Computed values

## monoclinic MoSTe in No. 8
MACE-MPA-0+D3(BJ) (machine-learned potential) results
mean atomic volume: 22 A^3/atom